{"formula": "Pt3Ti on amorphous HfO2", "xc": "r²SCAN", "remark": "a learned potential made the glass; this method failed a lab check: effective work function on HfO₂", "effective work function [eV]": 4.58}
{"formula": "Fm-3m Pt(110) on Fd-3m La2Zr2O7(110)", "xc": "r2SCAN+rVV10", "remark": "this method failed a lab check: work of separation", "work of separation [J/m²]": 1.29}
{"formula": "F-43m InP(111)A on P63/mmc InSe(0001), fit 2", "xc": "r2SCAN+rVV10", "work of separation [J/m²]": 0.384, "shortest distance across [Å]": 3.09, "interface dipole [eV]": -0.0259}
{"formula": "cubic CoSi2 (111)/trigonal MgO2H2 (0001) Schottky contact", "xc": "r2SCAN+rVV10 with HSE06 band edges", "remark": "this method failed a lab check: a barrier's change between two metals on one substrate", "electron barrier [eV]": 5.27, "hole barrier [eV]": 1.27}